First-principles data

[HISS] an O vacancy with added 2 F near the interface of amorphous Al2O3 on amorphous SiO2, 1.7 Å into the amorphous SiO2 from interface 1 (remark: one site in one model; includes a wider rearrangement of the stack; its depth differs with its charge; not checked against measurements): binding energy of 2 F relative to free atoms (positive = bound), in charge state +2 before and after = 6.73 eV, binding energy of 2 F relative to free atoms (positive = bound), with the Fermi level at the valence band maximum of amorphous Al₂O₃ = 6.73 eV
[HISS] V_S–2F complex near the a-Al₂O₃/monolayer MoS₂ interface, 1.5 Å into the monolayer MoS2 from interface 1 (remark: one site in one model; includes a wider rearrangement of the stack; an unsure charge correction; its depth differs with its charge; not checked against measurements): binding energy of 2 F relative to free atoms (positive = bound), in charge state -2 before and after = 7.46 eV
[HISS] V_O–2F complex near the Al₂O₃/Al₀.₂₅Ga₀.₇₅N(0001) interface, 0.8 Å into the amorphous Al2O3 from interface 1, the Ga face, (0001), of Al0.25Ga0.75N against Al2O3 (remark: one site in one model; not checked against measurements): binding energy of 2 F relative to free atoms (positive = bound), in charge state 0 before and after = 10.46 eV, binding energy relative to 2 atomic F (positive if bound), E_F = E_VBM + E_g of Al₀.₂₅Ga₀.₇₅N = 10.46 eV
[r²SCAN] V_O + 2 F near the a-La₂O₃/a-HfO₂ interface, 0.5 Å into the amorphous HfO2 from interface 1 (remark: one site in one model; includes a wider rearrangement of the stack; its depth differs with its charge; not checked against measurements): binding energy of 2 F relative to free atoms (positive = bound), in charge state +1 before and after = 10.54 eV
[HISS] ordinary Ge–Ge bond with 2 extra F atoms near the GeO₂/Ge(001) interface, with the GeO₂ nitrided, 1.1 Å into the Ge from interface 2 (remark: one site in one model; includes a wider rearrangement of the stack; not checked against measurements): binding energy of 2 F relative to free atoms (positive = bound), in charge state +2 before and after = 7.53 eV
[r²SCAN] complex of one oxygen vacancy and 2 fluorine atoms near the interface of orthorhombic-phase Hf₀.₅Zr₀.₅O₂(100) on amorphous Al₂O₃, 0.0 Å into the amorphous Al2O3 from interface 1 (remark: one site in one model; a lower electronic state wasn't relaxed; not checked against measurements): binding energy of 2 F relative to free atoms (positive = bound), in charge state -2 before and after = 12.47 eV
[HSE] an N vacancy with added 2 F near the interface of SiO2 on GaN(1-100), 0.5 Å into the GaN from interface 1 (remark: one site in one model; includes a wider rearrangement of the stack; the carrier is trapped on other atoms nearby; not checked against measurements): binding energy of 2 F relative to free atoms (positive = bound), in charge state 0 before and after = 9.26 eV
[HISS] an N vacancy with added 2 F near the interface of HfO2 on GaN(0001), 1.5 Å into the GaN from interface 1, the Ga face, (0001), of GaN against HfO2 (remark: one site in one model; not checked against measurements): binding energy of 2 F relative to free atoms (positive = bound), in charge state 0 before and after = 9.59 eV, binding energy of 2 F relative to free atoms (positive = bound), in charge state -1 before and after = 9.44 eV
[HSE] V_O + 2 F near the a-HfO₂/a-Al₂O₃ interface, 0.1 Å into the amorphous Al2O3 from interface 1 (remark: one site in one model; a nearby site is lower; a lower state of another sort isn't counted; includes a wider rearrangement of the stack; its depth differs with its charge; not checked against measurements): binding energy of 2 F relative to free atoms (positive = bound), in charge state +1 before and after = 10.20 eV
[HSE] V_O + 2 F near the a-ZrO₂/a-SiO₂ interface, 1.2 Å into the amorphous ZrO2 from interface 1 (remark: one site in one model; the defect moves or rebonds away from this site; a lower structure may be missing; not checked against measurements): binding energy of 2 F relative to free atoms (positive = bound), with the Fermi level at the valence band maximum of amorphous ZrO₂ = 2.99 eV, E_bind(2 F) referenced to free atoms, positive for binding, at E_F = midgap of a-ZrO₂ = 8.06 eV
[HSE] 2 F added to a regular Si-Si bond near the interface of SiO₂ on Si-strained Si₀.₅Ge₀.₅(001), 1.6 Å into the Si0.5Ge0.5 from interface 1 (remark: one site in one model; not checked against measurements): binding energy of 2 F relative to free atoms (positive = bound), in charge state +1 before and after = 9.60 eV